{"compound": "an O vacancy with added H near the interface of amorphous HfO2 on amorphous InGaZnO4", "system": "0.8 Å into the amorphous InGaZnO4 from interface 1", "method": "HSE06 hybrid DFT", "remark": "one site in one model; one charge is only metastable; the glass itself may hold the carrier; the passivant doesn't stay bonded at the defect; includes a wider rearrangement of the stack; this method missed its lab check", "thermodynamic transition level ε(+3/+1) relative to the valence band maximum of amorphous InGaZnO4 [eV]": 3.46}
{"compound": "amorphous mixed oxide of indium, gallium and zinc in the atomic proportions 3:1:2", "system": "O atom (bonded to 1 Ga and 3 Zn; 2.65 Å from the defect) at interstitial H (charge -1; as H on metal; nearest metals In at 1.8 Å, Zn at 2.0 Å, Ga at 2.7 Å, In at 2.8 Å and Zn at 2.9 Å)", "method": "HSE06 on r2SCAN geometries", "remark": "such values missed their lab check; a learned potential made the glass; usually not the lowest form at this charge; includes a lasting rearrangement of the glass", "¹⁷O quadrupole coupling constant (C_Q) [MHz]": 4.04}
{"compound": "Fe_5 cluster on the clean wurtzite ZnO(10-10) surface", "system": "prior to any reaction with the substrate", "method": "rev-vdW-DF2", "remark": "the same calculation in r2SCAN+rVV10 missed its lab check", "E(heaped or upright) − E(flat-lying) [eV]": -0.10}
{"compound": "zinc-blende GaAs", "space_group": "F-43m", "system": "Be on Ga's site next to a vacancy of As, charge +1, spin 1/2, about Cs symmetry, nucleus: As with 4 Ga at 2.45 to 2.47 Å, 2.45 Å from the atom with the most spin", "method": "DD-PBE0 on HSE06 geometries", "remark": "this charge is never the stable one; the isotropic part lacks core polarization", "⁷⁵As isotropic hyperfine coupling constant a_iso [MHz]": 32.7, "b(⁷⁵As) (anisotropic hf term, A∥ = a + 2b) [MHz]": 15.0}
{"compound": "gaseous As(CF3)", "system": "name: (trifluoromethyl)arsenic", "method": "binary-encounter-Bethe (BEB) theory on Hartree-Fock orbitals with an ωB97M-V threshold", "remark": "this method missed its lab check", "total electron ionization (EI) cross-section maximum [Å²]": 7.52}
{"compound": "NH2/NH-terminated β-Si3N4(0001) with 6.0 NH2 nm⁻² and 6.0 NH nm⁻²", "system": "O atom (in C5CrO5; bonded to C; 2.4 Å above the adsorbate-free surface's top heavy atom; one of 4 alike) of the adsorbed product of the step Cr(CO)6 → Cr(CO)5* + CO, adsorbate coverage of 0.67 per nm²", "method": "r2SCAN ΔSCF on r2SCAN+rVV10 geometries", "remark": "its lab check passed, but had no case like this; the product may have lower forms; less sure, as electrons probably drifted into a level that the hole pulls down", "O 1s core-level binding energy (CLBE, from the surface's pre-adsorption vacuum level, aligned to one measured peak) [eV]": 537.28}
{"compound": "hydroxylated monoclinic ZrO2(001), with 7.5 bridging OH per nm²", "system": "band of the bend of OH bonded to two Zr (the 3rd highest in wavenumber of 3 such; 3 modes per cell) at the reacting site before the step O-H* + MoO2Cl2 → O-MoO2Cl* + HCl, 1.1 nm² cell", "method": "DFT (PBEsol)", "remark": "not checked against measurements; less sure, as it couples to atoms that were held", "absolute IR intensity A per cell (E-field perpendicular to the surface) [km/mol]": 49}
{"compound": "amorphous In-Ga-O with In:Ga = 1:5", "system": "O atom (bonded to 1 In and 2 Ga; 2.80 Å from the defect) at interstitial H (charge -1; as a hydroxyl; nearest metals Ga at 2.2 Å, Ga at 2.3 Å, Ga at 2.3 Å, Ga at 2.6 Å and Ga at 2.7 Å)", "method": "r2SCAN meta-GGA", "remark": "such values missed their lab check; a learned potential made the glass; metals trap two of the electrons, and in HSE06 such forms are almost never as stable as charge +1; includes a lasting rearrangement of the glass", "¹⁷O quadrupole coupling constant (C_Q) [MHz]": 3.48, "quadrupolar asymmetry parameter η_Q": 0.83}
{"compound": "amorphous In-Zn-O with In:Zn = 2:1", "system": "O atom (neighbours In at 2.11 Å (which has 5 O), In at 2.16 Å (5 O), In at 2.19 Å (6 O), In at 2.31 Å (6 O); 2.42 Å from the defect) at an O vacancy (charge 0; the missing O was bonded to 4 In; nearest metals In at 2.0 Å, In at 2.0 Å, In at 2.5 Å, In at 2.6 Å and In at 3.3 Å)", "method": "r2SCAN ΔSCF", "remark": "not checked against measurements; a learned potential made the glass; it may ionize in a larger cell; includes a lasting rearrangement of the glass", "core-electron binding energy shift ΔCEBE of O 1s from the O mean in the defect-free film [eV]": 0.05}
{"compound": "OH-terminated α-cristobalite SiO2(101) with 4.9 single Si-OH groups per nm²", "system": "band of the Hf-O stretch of OH bonded to Hf (one mode per cell) at the reacting site after the step O-Hf(C5H5)(NMe2)(OH)* + H2O → O-Hf(C5H5)(OH)2* + HNMe2 (earlier: HfCp(NMe2)3 binds at O-H and loses NMe2 as HNMe2, then H2O replaces the grafted group's NMe2 with OH, releasing HNMe2), cell covering 1.6 square nanometres", "method": "r2SCAN+rVV10", "remark": "the product may have lower forms", "average bond length for the stretching mode [Å]": 1.980, "Cartesian interatomic force constant along the bond [eV/Å²]": 17.9}
{"compound": "wurtzite AlN", "space_group": "P63mc", "system": "Li on Al's site next to S on N's site, charge +2, spin 3/2, about C3v symmetry, nucleus: S with 3 Al at 2.27 Å and 1 Li at 2.30 Å, part of the defect, 2.98 Å from the atom with the most spin", "method": "DD-PBE0 on HSE06 geometries", "remark": "the ground state is unsure", "C_Q(³³S) [MHz]": -3.72, "Voronoi spin population of the atom [electrons]": 0.169}
{"compound": "free-standing (011) slab of monoclinic (P21/c) Hf0.5Zr0.5O2 with 8 cation layers", "system": "alternating Hf and Zr planes, 3 O per surface per 38 Å² cell replaced by 2 F each", "method": "r2SCAN+rVV10", "remark": "not checked against measurements; the k-mesh can miss a band edge", "ionisation energy I (mean of top and bottom faces) [eV]": 9.84, "χ (mean of both faces) [eV]": 5.19}
{"compound": "pristine In0.5Ga0.5As (110) facet", "system": "C atom (bonded to H and 2 C; one of 5 alike) of intact adsorbed aniline, adsorbate coverage of 0.69 per nm²", "method": "r2SCAN ΔSCF on r2SCAN+rVV10 geometries", "remark": "not checked against measurements; the alloy is an ordered stand-in", "C 1s core-level shift (CLS) vs. C bonded to H and 2 C in gas-phase aniline, averaged over 5 such atoms [eV]": -0.21, "initial-state part of the C 1s shift (relative to C bonded to H and 2 C in gaseous aniline, a mean over 5 such atoms) [eV]": 1.52, "final-state (screening) part of the C 1s shift (relative to C bonded to H and 2 C in gaseous aniline, a mean over 5 such atoms) [eV]": -1.73}
{"compound": "splitting of surface-bound N2H4 into 2 surface-bound NH2 fragments on molybdenum(321) with a pre-existing iodine coverage of 6.3 atoms per nm²", "system": "1.11 nm² of surface per periodic cell", "method": "r2SCAN+rVV10//rev-vdW-DF2", "remark": "the same calculation in rev-vdW-DF2 missed its lab check on clean surfaces' barriers; the barrier may be too high, as the path starts above the reactants' lowest state", "activation energy (E_a) relative to the adsorbed reactant state [eV]": 0.79, "transition-state energy relative to the separately adsorbed products [eV]": 3.78, "change in transition-state energy from the clean surface, with both energies relative to the gas [eV]": 1.10}
{"compound": "diffusion of the interstitial O along the Σ11 (113)[1-10] symmetric tilt grain boundary in L12 Al3Sc", "method": "DFT (PBEsol)", "remark": "not checked against measurements", "migration barrier E_m, [1-10] direction [eV]": 1.01, "migration barrier E_m, [33-2] direction [eV]": 1.33, "lowest-direction migration energy relative to bulk [eV]": 0.58, "migration barrier in the easiest direction minus the bulk's, plus the segregation energy [eV]": -0.47}
{"compound": "Ti (titanium)", "space_group": "P6_3/mmc, No. 194", "system": "Mo substituting for Ti at the unstable stacking fault for 1/3[-12-10] slip on (10-10)", "method": "r2SCAN meta-GGA", "remark": "not checked against measurements; this method probably overstates the magnetism", "segregation energy at the site closest to the fault plane (negative = bound) [eV]": -0.369, "minimum segregation energy among sites near the fault, negative if attractive [eV]": -0.438}